Calculated properties

We ran DFT-HSE06 on a 4-coordinated vacancy neighboring one dopant atom in Sn-doped polar HfO2 for Δμ(O) = −1 eV and found that its depth of the first electron is 2.87 eV, its optical depth of the first electron is 4.48 eV and its correlation energy U is -0.510 eV.